DFT results

crystal	symmetry	functional	remark	γ_surf [J/m2]
KLi₂VTe₄ (001) surface	No. 121	r2SCAN+rVV10	perhaps lowered by a distortion	0.29